crystal & theory & remark & energy of reaction with all species adsorbed separately [eV] \\
\hline
the reaction CH3NC(CH3)O* → CH3NC(CH2)O* + H* on Ru(10-11) & RPBE//rev-vdW-DF2 & not checked against measurements & -0.13 \\
dissociation of adsorbed MoO(OH)I$_{2}$ into adsorbed MoO$_{2}$I$_{2}$ and H on Mo(110) & RPBE//rev-vdW-DF2 & this method puts whole depositions too far uphill & -1.06 \\